According to r²SCAN, neutral germanium on the rhodium site (site 3 of 3) in Sc$_6$Rh$_5$Ge [#71] (24-atom cell, μ$_i$ = μ$_i$(pure element)) has a defect formation energy of 0.83 eV.